- HfNiGe (space group #216): r²SCAN (remark: signs depend on the cell's orientation) 41 component of the linear electro-optic tensor r 1.33 pm/V
- BaMg3TiN4 (space group Cm): r²SCAN (remark: signs depend on the cell's orientation) 21 component of the linear electro-optic tensor r 1.35 pm/V, 51 component of the linear electro-optic tensor r 1.11 pm/V, 13 component of the linear electro-optic tensor r 0.86 pm/V, 11 component of the linear electro-optic tensor r 0.38 pm/V
- zinc-blende ZnS (space group F-43m): r²SCAN (remark: signs depend on the cell's orientation) 41 component of the linear electro-optic tensor r -1.81 pm/V
- La2Cu2O2SeS (space group #99): r²SCAN (remark: signs depend on the cell's orientation) 51 component of the linear electro-optic tensor r 1.64 pm/V, 33 component of the linear electro-optic tensor r 0.73 pm/V, 13 component of the linear electro-optic tensor r 0.05 pm/V
- ScInTe3 (space group Cmc21): r²SCAN and r²SCAN+rVV10 (remark: signs depend on the cell's orientation) 33 component of the linear electro-optic tensor r 3.65 pm/V, 51 component of the linear electro-optic tensor r -3.60 pm/V, 23 component of the linear electro-optic tensor r -3.36 pm/V, 13 component of the linear electro-optic tensor r -2.30 pm/V, 42 component of the linear electro-optic tensor r -1.91 pm/V
- CoAl3O6 (space group R3): r²SCAN and r²SCAN+U (remark: signs depend on the cell's orientation) 33 component of the linear electro-optic tensor r -1.73 pm/V, 13 component of the linear electro-optic tensor r 1.33 pm/V, 11 component of the linear electro-optic tensor r -0.74 pm/V, 22 component of the linear electro-optic tensor r 0.67 pm/V, 41 component of the linear electro-optic tensor r 0.44 pm/V, 51 component of the linear electro-optic tensor r 0.02 pm/V
- Li6O(PO4)Br (space group F-43m): r²SCAN (remark: signs depend on the cell's orientation) 41 component of the linear electro-optic tensor r 1.62 pm/V
- KYP4O12 (space group P21): r²SCAN (remark: signs depend on the cell's orientation) 61 component of the linear electro-optic tensor r -0.06 pm/V, 63 component of the linear electro-optic tensor r 0.04 pm/V
- BaS3 (space group #18): r²SCAN and r²SCAN+rVV10 (remark: signs depend on the cell's orientation) 41 component of the linear electro-optic tensor r -0.50 pm/V, 63 component of the linear electro-optic tensor r -0.48 pm/V, 52 component of the linear electro-optic tensor r 0.15 pm/V
- BaBeSiO4 (space group #8): r²SCAN (remark: signs depend on the cell's orientation) 13 component of the linear electro-optic tensor r 1.50 pm/V, 23 component of the linear electro-optic tensor r 1.47 pm/V, 53 component of the linear electro-optic tensor r 1.37 pm/V, 21 component of the linear electro-optic tensor r 1.27 pm/V
- NaSr3Be3(BO3)3F4 (space group #160): r²SCAN (remark: signs depend on the cell's orientation) 22 component of the linear electro-optic tensor r -0.98 pm/V, 33 component of the linear electro-optic tensor r -0.33 pm/V, 13 component of the linear electro-optic tensor r 0.06 pm/V, 51 component of the linear electro-optic tensor r 0.05 pm/V
- GaAlN2 (space group Pmc21): r²SCAN (remark: signs depend on the cell's orientation) 33 component of the linear electro-optic tensor r 1.27 pm/V, 13 component of the linear electro-optic tensor r -0.53 pm/V, 23 component of the linear electro-optic tensor r -0.51 pm/V, 51 component of the linear electro-optic tensor r -0.30 pm/V, 42 component of the linear electro-optic tensor r -0.23 pm/V
- Mg2SnSiAs4 (space group #82): r²SCAN and r²SCAN+rVV10 (remark: signs depend on the cell's orientation) 63 component of the linear electro-optic tensor r 3.33 pm/V, 41 component of the linear electro-optic tensor r 3.20 pm/V, 51 component of the linear electro-optic tensor r 0.82 pm/V, 13 component of the linear electro-optic tensor r 0.72 pm/V
- MgZnS2 (space group #160): r²SCAN (remark: signs depend on the cell's orientation) 22 component of the linear electro-optic tensor r -1.14 pm/V, 33 component of the linear electro-optic tensor r 0.68 pm/V, 13 component of the linear electro-optic tensor r -0.58 pm/V, 51 component of the linear electro-optic tensor r -0.41 pm/V
- Ba4Si2Te5Se3 (space group #1): r²SCAN and r²SCAN+rVV10 (remark: signs depend on the cell's orientation) 32 component of the linear electro-optic tensor r -0.43 pm/V, 33 component of the linear electro-optic tensor r 0.41 pm/V, 13 component of the linear electro-optic tensor r -0.28 pm/V, 62 component of the linear electro-optic tensor r -0.24 pm/V, 42 component of the linear electro-optic tensor r -0.22 pm/V, 11 component of the linear electro-optic tensor r 0.22 pm/V
- Ti3SnO8 (space group P2): r²SCAN (remark: signs depend on the cell's orientation) 41 component of the linear electro-optic tensor r 6.77 pm/V, 22 component of the linear electro-optic tensor r 5.85 pm/V, 63 component of the linear electro-optic tensor r 4.00 pm/V, 43 component of the linear electro-optic tensor r 2.35 pm/V, 12 component of the linear electro-optic tensor r 2.31 pm/V, 61 component of the linear electro-optic tensor r 1.70 pm/V
- SrMg3(CO3)4 (space group #155): r²SCAN (remark: signs depend on the cell's orientation) 11 component of the linear electro-optic tensor r -1.19 pm/V, 41 component of the linear electro-optic tensor r 1.03 pm/V
- Ag2Ga2Te3Se (space group C2): r²SCAN and r²SCAN+rVV10 (remark: signs depend on the cell's orientation) 32 component of the linear electro-optic tensor r -5.29 pm/V, 43 component of the linear electro-optic tensor r -5.19 pm/V, 12 component of the linear electro-optic tensor r 4.66 pm/V, 63 component of the linear electro-optic tensor r -4.51 pm/V, 61 component of the linear electro-optic tensor r 4.26 pm/V, 52 component of the linear electro-optic tensor r -4.24 pm/V
- Y6MgSi2S14 (space group #143): r²SCAN (remark: signs depend on the cell's orientation) 13 component of the linear electro-optic tensor r -1.38 pm/V, 33 component of the linear electro-optic tensor r 1.38 pm/V, 51 component of the linear electro-optic tensor r -0.19 pm/V, 41 component of the linear electro-optic tensor r 0.13 pm/V, 22 component of the linear electro-optic tensor r 0.07 pm/V, 11 component of the linear electro-optic tensor r -0.01 pm/V
- GeB4O7 (space group #31): r²SCAN (remark: signs depend on the cell's orientation) 42 component of the linear electro-optic tensor r 3.73 pm/V, 33 component of the linear electro-optic tensor r 2.97 pm/V, 51 component of the linear electro-optic tensor r 2.59 pm/V, 13 component of the linear electro-optic tensor r 2.53 pm/V, 23 component of the linear electro-optic tensor r 2.44 pm/V
- LiNb3O8 (space group Cm): r²SCAN (remark: signs depend on the cell's orientation) 62 component of the linear electro-optic tensor r -11.7 pm/V, 42 component of the linear electro-optic tensor r 5.34 pm/V, 11 component of the linear electro-optic tensor r -4.09 pm/V, 33 component of the linear electro-optic tensor r 4.08 pm/V, 51 component of the linear electro-optic tensor r -2.72 pm/V, 21 component of the linear electro-optic tensor r -2.58 pm/V
- YBiCu2O2S2 (space group #99): r²SCAN (remark: signs depend on the cell's orientation) 51 component of the linear electro-optic tensor r -14.1 pm/V, 13 component of the linear electro-optic tensor r -5.21 pm/V, 33 component of the linear electro-optic tensor r 4.33 pm/V
- WN2 (space group #181): r²SCAN (remark: signs depend on the cell's orientation) 41 component of the linear electro-optic tensor r -0.60 pm/V
- Ag2TeSeS2 (space group Cc): r²SCAN and r²SCAN+rVV10 (remark: signs depend on the cell's orientation) 51 component of the linear electro-optic tensor r 3.36 pm/V, 21 component of the linear electro-optic tensor r -1.35 pm/V, 62 component of the linear electro-optic tensor r -0.67 pm/V, 11 component of the linear electro-optic tensor r 0.65 pm/V